Simulation summary

S and Se on each other's sites in Zn4Se3S [P-43m] (charge: 0) was studied in r²SCAN, where its site-exchange energy for two neighboring atoms equals -0.03 eV.
Within r²SCAN, the (001) surface of Mg4InSn5 [P4/mmm] (ending in half a plane of In over Sn) is found to have an outward displacement of the outermost In atoms relative to the slab centre of -0.25 angstrom.
The (211) surface of Y4Sb3 [I-43d] (ending in Y over Y and Sb) was studied in r2SCAN+rVV10, where its work function φ equals 2.79 eV.
Interstitial Ti in Mg₆TiO₈ [Fm3̄m] was studied in r2SCAN with HSE06 band edges, where its charge-state transition level (+4/+3) referenced to the VBM equals 3.72 eV, its charge-state transition level (+4/+3) under the CBM equals 1.75 eV, its charge-state transition level (+3/+2) referenced to the VBM equals 4.03 eV and its charge-state transition level (+3/+2) under the CBM equals 1.44 eV.
Within r²SCAN, N on P's site next to a vacancy of In in zinc-blende InP [F-43m] (remark: N_P–v_In can rearrange into a lower defect) is found to have a lowest total energy found for defects 4.9 Å apart minus that of the nearest pair in the -3 charge state of 0.21 eV.
Within r²SCAN, a (112̄0)-oriented surface of ErPdTl [P6̄2m] (terminated by Er over 3 Pd) is found to have a work function φ of 3.76 eV.
Within HSE06, a (101̄0)-oriented surface of NiMnSe₂ [P3̄m1] (terminated by Se over NiMn, from the bulk band edges) is found to have an electron affinity of 4.56 eV.
A (111̄)-oriented surface of AgInP₂O₇ [P2₁/c] (terminated by 2 O (out of 5 O) over O (out of PO₂), P, Ag, Ag, O, PO (out of PO₂), 3 O (out of 5 O) and O, from the bulk band edges) was studied in r²SCAN, where its electron affinity equals 5.07 eV.